Calculated properties

wurtzite AlN (P63mc), C on N's site next to Mg on Al's site, charge -1, spin 1/2, about C3v symmetry, nucleus: Mg with 3 N at 2.01 to 2.02 Å and 1 C at 2.16 Å, part of the defect, 2.16 Å from the atom with the most spin | DFT-HSE06 (remark: the isotropic part lacks core polarization) | ²⁵Mg principal hyperfine coupling constant of smallest magnitude -10.0 MHz | intermediate-magnitude principal value of the ²⁵Mg hyperfine tensor -10.0 MHz | magnesium-25 hyperfine interaction along the principal axis of strongest coupling -21.2 MHz
alpha-Al$_{2}$O$_{3}$, zinc–magnesium defect pair (ZnAl–MgAl), charge +1, spin 3/2, about C1 symmetry, nucleus: Mg with 6 O at 1.93 to 2.33 Å, part of the defect, 2.33 Å from the atom with the most spin | DFT-HSE06 (remark: the isotropic part lacks core polarization) | ²⁵Mg principal hyperfine coupling constant of smallest magnitude 0.59 MHz | intermediate-magnitude principal value of the ²⁵Mg hyperfine tensor 1.31 MHz | magnesium-25 hyperfine interaction along the principal axis of strongest coupling 1.34 MHz
MgO (Fm-3m), Na on Mg's site next to Na on Mg's site, charge -1, spin 1/2, about C2v symmetry, nucleus: Mg with 6 O at 2.07 to 2.19 Å, 2.19 Å from the atom with the most spin, mean of 2 alike | DFT-HSE06 (remark: HSE06, which gave the structure, may spread the hole too far; the isotropic part lacks core polarization) | ²⁵Mg principal hyperfine coupling constant of smallest magnitude 1.35 MHz | intermediate-magnitude principal value of the ²⁵Mg hyperfine tensor 2.01 MHz | magnesium-25 hyperfine interaction along the principal axis of strongest coupling 2.03 MHz
C (Fd$\bar{3}$m, no. 227), oxygen–magnesium defect pair (OC–MgC), charge -1, spin 1/2, about Cs symmetry, nucleus: Mg with 1 O at 1.75 Å and 10 C at 1.84 to 2.56 Å, part of the defect, 2.55 Å from the atom with the most spin | DFT-HSE06 (remark: the isotropic part lacks core polarization) | ²⁵Mg principal hyperfine coupling constant of smallest magnitude 0.73 MHz | intermediate-magnitude principal value of the ²⁵Mg hyperfine tensor 1.79 MHz | magnesium-25 hyperfine interaction along the principal axis of strongest coupling 1.92 MHz